First-principles data

Compound & Space group & Case & Functional & Remark & Result \\
\hline
monoclinic zirconium(IV) oxide & - & O-site Cl paired with Zr-site Ta, charge 0, spin 1, on the O site with 3 Zr at a mean 2.09 Å, about C1 symmetry, nucleus: Zr with 7 O at 2.05 to 2.28 Å, 3.19 Å from the atom with the most spin & PBEsol on HSE06 geometries & not checked against measurements; the sign means little, as η is near 1 & e²qQ/h (⁹¹Zr) -10.0 MHz \\
HfZrO4 & Pc & C on O's site next to F on O's site, polar orthorhombic phase, Hf and Zr in alternate (001) planes, charge 0, spin 1/2, on the O site with 1 Hf and 2 Zr at a mean 2.11 Å and the O site with 2 Hf and 2 Zr at a mean 2.19 Å, about C1 symmetry, nucleus: Zr with 6 O at 2.04 to 2.32 Å and 1 C at 2.22 Å, 2.22 Å from the atom with the most spin & DD-PBE0 on HSE06 geometries & this charge is never the stable one & e²qQ/h (⁹¹Zr) -20.3 MHz; ∫(ρ↑ − ρ↓) dV over the atom's Voronoi cell 0.060 electrons \\